First-principles data

| Compound | Symmetry | Theory | Volume [Å³/atom] |
|---|---|---|---|
| Ce2PdCuSb4 | P-4m2 | r2SCAN+rVV10 | 24.0 |
| monoclinic Y6MgIn3 | P21/m, no. 11 | r²SCAN | 28.0 |
| monoclinic K3NdSm2S6 | C2/m, no. 12 | r2SCAN+rVV10 | 26.9 |
| orthorhombic GdNiGe2 | Cmcm, no. 63 | r²SCAN | 17.8 |
| tetragonal Ti6In2N | I4/mmm, no. 139 | r²SCAN | 16.1 |
| ZrPt5P | P4/mmm | r²SCAN | 15.9 |
| trigonal NaMgNpBr6 | P-31c, no. 163 | r2SCAN+U | 32.0 |
| tetragonal MgAu6Sn | P4/mmm, no. 123 | r²SCAN | 18.2 |
| rhombohedral La3Mg7Ag2 | R-3m, no. 166 | r²SCAN | 25.8 |
| tetragonal Ru2Pt | I4/mmm, no. 139 | r²SCAN | 14.1 |
| rhombohedral Sc4Ni2RhCu | R-3m, no. 166 | r²SCAN | 16.2 |
| orthorhombic WCoIr2 | Amm2, no. 38 | r²SCAN | 13.7 |